Computed values

Within HSE06, Ag1 Cd2 La1 Te4 (P3m1) is found to have a computed VBM–CBM gap of 1.64 eV.
Within r²SCAN+U, Fe1 Li1 Na1 O3 (C2/c) is found to have a computed VBM–CBM gap of 1.45 eV.